formula & space group & system & method & remark & result \\
\hline
Au₂Ga₂Sn & P6₃/mmc & - & r²SCAN+SOC & - & DOS within ~0.2 eV of E_F 0.315 states/eV per atom \\
CaMgZn₂Al & I4̄m2 & (100) facet, 8.4 Å slab & DFT-r2SCAN & - & DOS within ~0.2 eV of E_F 0.555 states/eV per atom \\
orthorhombic tungsten diphosphide & - & (100) facet, 4.7 Å slab & DFT-HSE06 & doubtful & DOS within ~0.2 eV of E_F 0.390 states/eV per atom \\
Ca2Sn2AsP & - & (110) film, about 12 Å thick, with Ba for the outermost Ca & HISS+SOC & - & DOS within ~0.2 eV of E_F 0.213 states/eV per atom \\
K2NbCl2Br4 & C2/m & (001) surface, 11.8 Å film & DFT-PBEsol & - & DOS within ~0.2 eV of E_F 1.035 states/eV per atom \\
Nb₄VC₅ & - & (110) film, approx. thickness: 9 Å, orientation: {321} (parent cubic basis), substitution: Ta for outermost Nb & TM & - & DOS within ~0.2 eV of E_F 0.492 states/eV per atom \\
Zr₂Ti₂C₃ & C2/m & (010) facet, 8.1 Å slab & DFT-r2SCAN & - & DOS within ~0.2 eV of E_F 0.640 states/eV per atom \\
Nb₂Co₃Ag & Ama2 & (010) facet, 4.1 Å slab & DFT-HSE06 & - & DOS within ~0.2 eV of E_F 0.410 states/eV per atom; spin polarization ratio near the Fermi energy -24.49 %; highest spin magnetic moment among all atomic sites 2.190 μB \\
HgSb₂ & I4₁/amd & (110) facet, 10.3 Å slab & r²SCAN+SOC & doubtful & DOS within ~0.2 eV of E_F 0.398 states/eV per atom \\
Pt4Ni5 & C2/m & (110) surface, 10.0 Å film & DFT-PBEsol & - & DOS within ~0.2 eV of E_F 1.551 states/eV per atom; spin polarization ratio near the Fermi energy -62.07 %; highest spin magnetic moment among all atomic sites 0.863 μB \\
Ta₃WMn₂ & P4/mmm & (101) facet, 11.7 Å slab & SOGGA & - & DOS within ~0.2 eV of E_F 0.765 states/eV per atom; spin polarization ratio near the Fermi energy -1.60 % \\
Sc2HfB6 & P6/mmm & (10-10) surface, 9.4 Å film & r²SCAN+SOC & - & DOS within ~0.2 eV of E_F 0.277 states/eV per atom \\
V₅Co & Cmmm & (010) facet, 12.2 Å slab & DFT-r2SCAN & - & DOS within ~0.2 eV of E_F 1.226 states/eV per atom \\
Ti₂Rh & I4/mmm & (001) facet, 19.4 Å slab & optB86b-vdW & - & DOS within ~0.2 eV of E_F 1.075 states/eV per atom \\
Pd3Ag & Pm-3m & - & rVV10 & - & DOS within ~0.2 eV of E_F 1.049 states/eV per atom \\
Sr₆Pt₂Au & P3̄1m & (112̄0) facet, 14.8 Å slab & HISS & doubtful & DOS within ~0.2 eV of E_F 0.432 states/eV per atom \\